Within HSE06 ΔSCF on r2SCAN geometries, a Zn atom (neighbours O at 1.96, 1.96, 2.00 and 2.17 Å; nearest metal Zn at 2.77 Å) in amorphous Ga-Zn-O with Ga:Zn = 1:5 (no defects, quench #7) (remark: not checked against measurements; a learned potential made the glass) is found to have a ΔEB(Zn 2p) with respect to the pristine-film Zn average of 0.04 eV.
Within r2SCAN+rVV10, one Ar atom on free-standing monolayer 1H-MoS2 with a vacancy of one Mo and three of its S neighbours (cut from the upper face) (in its physisorption well on the upper side) (remark: the defect has reconstructed, with an atom moved to another site) is found to have a height above the mid-plane of the sheet of 3.77 Å, an off-center distance from the middle of the defect, parallel to the surface of 2.74 Å, a QTAIM charge of Ar of 0.00 e, a shortest distance between the guest Ar and the S atoms of the sheet of 3.53 Å, a max. atomic displacement (sheet) of 2.27 Å and a M_tot (spin) of 0.00 μB.
Within r2SCAN+rVV10, an O atom (bonded to C, and to Hf of the surface) of intact adsorbed EtCOOH on monoclinic HfO2 (-111) surface after fluorination (18.3 × 10¹⁴ F atoms/cm²) (adsorbed at a surface density of 0.76 × 10¹⁴ per cm²) (remark: the surface is metastable, as it has a lower form; a bond of the surface opens) is found to have an O–C bond length of 1.25 Å, an adsorbate–surface O–Hf bond length of 2.17 Å and a Δz above the uppermost heavy atom of the adsorbate-free surface of 0.0 Å.
Within hybrid DFT (HSE06), C_O-H_i in alpha-Al2O3 [R-3c, rhombohedral] (total spin moment of 1 μB in the +2 charge state and 0 μB in the +1 charge state, with a metastable structure in the +2 charge state) (remark: one charge is never the lowest (negative U); such barriers missed their lab check, and real ones can be far lower) is found to have a classical barrier to hole trapping by the defect in charge state +1, from configuration-coordinate curves of 0.01 eV and a Marcus barrier height for hole trapping at the defect with charge +1 of 0.00 eV.
Within PBEsol at r2SCAN's lattice, N_i-N_i in wurtzite AlN (charge state 0, C1 symmetry) is found to have a d_min(N–N) at the defect of 1.258 Å.
Within HISS, a Si vacancy with added 2 H near the interface of pseudomorphic Si0.5Ge0.5 on Si(001) (Si side of interface 1, d = 3.4 Å) (remark: one site in one model; not checked against measurements) is found to have a binding energy of 2 H relative to free atoms (positive = bound), in charge state 0 before and after of 6.53 eV, a binding energy of 2 H relative to free atoms (positive = bound), in charge state -2 before and after of 5.93 eV, an energy released on binding 2 free H atoms, EF = E_VBM of Si0.5Ge0.5 of 6.53 eV and an Eb relative to 2 isolated H atoms (Eb > 0 if bound), EF at the conduction band minimum of Si0.5Ge0.5 of 6.01 eV.
Within transition-state theory on PBEsol with r2SCAN+rVV10's prefactor, a single Al adatom on monolayer WSe2 under 1.5% of biaxial tension (remark: the same calculation in r2SCAN+rVV10 missed its lab check on barriers) is found to have a single-path hopping rate in the most favourable direction at 25 °C of 1.3e+09 s⁻¹, a single-path hopping rate in the most favourable direction at 100 °C of 8.1e+09 s⁻¹, a single-path hopping rate in the most favourable direction at 250 °C of 6.5e+10 s⁻¹ and a single-path hopping rate in the most favourable direction at 400 °C of 2.1e+11 s⁻¹.
Within r2SCAN on HSE06 geometries, Ge_Ga-Mn_Ga in wurtzite GaN (charge 0, spin 5/2, about C1 symmetry, nucleus: Ga with 4 N at 1.89 to 2.01 Å, 3.18 Å from the atom with the most spin) is found to have a CQ(⁶⁹Ga) of 18.6 MHz and a local spin population from Voronoi analysis of 0.012 electrons.